Calculated properties

We ran PBEsol on the Ce_V defect in palmierite-type O8Sr3V2 (1 in 4) and found that its substitution energy is 3.3 eV.
When the As_S defect (site 4 of 4) in CdS4Te2Zn5 (P3m1, No. 156) (1 in 16) is calculated with HSE06 (remark: doubtful: it includes the strain energy of another functional's geometry), the substitution energy is 2.4 eV.
We ran r²SCAN+rVV10 on the Cr_Mn defect in MnNa2O6Te (R3, No. 146) (1 in 4) (remark: doubtful: the run may have ended in a false, metastable or unconverged electronic or spin state) and found that its substitution energy is 0.2 eV.
When the Co_Cr defect in AlCr4W (F-43m, No. 216) (1 in 16) is calculated with SCAN (remark: doubtful: it includes the strain energy of another functional's geometry), the substitution energy is 0.5 eV.